When zinc-blende cadmium telluride [F$\bar{4}$3m] is calculated with G0W0@r²SCAN (with r²SCAN's spin-orbit coupling added), the calculated E$_{g}$,dir − E$_{g}$ (G0W0+SOC) is 0.00 eV. We ran r2SCAN meta-GGA on Mn3FeRh6 [Cm] and found that its cell volume per atom is 13.8 Å^3/atom. When the (101) surface of LaZn10Al [I41/amd] is calculated with r2SCAN meta-GGA, the γ$_{surf}$ is 1.14 J/m2. When BaZrCl$_{6}$ [R$\bar{3}$] is calculated with DD-r²SCANH with spin-orbit coupling, the excess of the smallest direct bandgap over the fundamental bandgap at the DD-r2SCANH level is 0.13 eV. When Cu$_{2}$SCl [P$\bar{3}$m1] is calculated with r2SCAN meta-GGA, the magnetization M is 0.00 Bohr magnetons per atom. When MgMn$_{2}$Se$_{2}$S [P3m1] (temperature: 300) is calculated with r2SCAN meta-GGA (remark: without scattering by spins), the lattice thermal conductivity along the most conductive direction at 300 K (BTE, r2SCAN) is 9.02 W m-1 K-1, the direction-averaged phonon thermal conductivity of the isotopically pure crystal at 300 K from the Boltzmann transport equation with r2SCAN is 8.14 W m-1 K-1, the lattice thermal conductivity along the a axis at 300 K from the Boltzmann transport equation with r2SCAN is 9.02 W m-1 K-1, the κ$_{ph}$(300 K) parallel to b from the Peierls–Boltzmann equation at the r²SCAN level is 9.02 W m-1 K-1 and the r2SCAN BTE lattice thermal conductivity along c at 300 K is 5.89 W m-1 K-1. When Zn$_{3}$Ge$_{2}$Te$_{5}$ [Cm] is calculated with r²SCAN+rVV10, the formation energy from the elements is -0.25 eV/atom. When (SF3)(BF4) [Pnma] is calculated with HSE06 hybrid DFT, the calculated energy gap is 7.59 eV.